Simulation summary

[r²SCAN+rVV10] vitreous HfSiO₄, reaction Hf-O + HBr → Hf-Br + H-O of one molecule with one Hf-O bond, at one 2.01 Å bond picked for a low transition state, with the attacked Hf bonded to 6 O, and the leaving O to 1 Si and 1 Hf at an angle of 103° to the bond, in the product (remark: a learned potential made the glass; other bonds change too; the molecule falls apart with no barrier; the attacked bond doesn't fully break): distance between the attacked Hf and the leaving O = 2.31 Å, separation between the Hf under attack and the incoming molecule's Br = 2.92 Å, distance d(Br–H) between the molecule's Br and the H being transferred = 2.21 Å, distance between the leaving-group oxygen and the transferring hydrogen = 0.98 Å